DFT results

Formula  Symmetry  Theory  Result
SrZnUO5  C2/c  r2SCAN  mh* normal to the bc plane 0.77 m0; hole effective mass along the b axis 1.8 m0; hole effective mass along the c axis 6.5 m0
RuSrRbO3  C2/m  r2SCAN  hole effective mass along the c axis 0.42 m0; hole effective mass along the b axis 6.1 m0